Calculated properties

crystal  symmetry  case  method  remark  step formation energy E_step per unit cell along the step [meV]  ledge energy per unit length [meV/Å]
Co  Fm-3m  B step (close-packed, with a triangular microfacet) on the (111) surface, obtained from the unreconstructed stepped (331) surface with single-layer steps and 5.0 Å terraces  LDA on rescaled PBEsol geometries  the same calculation in r2SCAN+rVV10 missed its lab check  499  206.1